Calculated properties

| Compound | Space group | expt. | Method | Remark | Result |
|---|---|---|---|---|---|
| CuK₂CsSi₄ | #40 | - | GGA-PBEsol | - | V/N 29.4 Å3/atom |
| cotunnite-type CaF₂ | - | CaF2 (Fm-3m): density = 3.18 g/cm³ (natural), cohesive energy = 1548 kJ/mol (298 K, enthalpy of atomization at 25 C) | r²SCAN | - | calculated density 3.52 g/cc; energy relative to the most stable decomposition products 35 meV atom⁻¹; cohesive energy (E_coh) 5.49 eV per atom |
| Nb₃Ba₄KS₁₂ | #173 | - | r²SCAN | - | net magnetic moment μ 0.00 μB per atom |
| SrAu2SiSe4 | I222 | - | HSE | - | calculated minimum direct band gap 1.73 eV |
| WTlRbO₄ | #5 | - | r²SCAN | without LO-TO splitting | maximum zone-center phonon frequency (no LO-TO splitting) 942 cm^-1 |
| SrTiN2 | I-42d | - | r²SCAN | - | net magnetic moment μ 0.00 μB per atom |
| PdHBr | #156 | - | r2SCAN+rVV10 | - | calculated density 5.88 g/cc; energy relative to the most stable decomposition products 146 meV atom⁻¹; cohesive energy (E_coh) 2.85 eV per atom |
| Zn2InSbO6 | R3 | - | DD-r2SCANH with spin-orbit coupling | - | calculated band-gap energy 4.07 eV |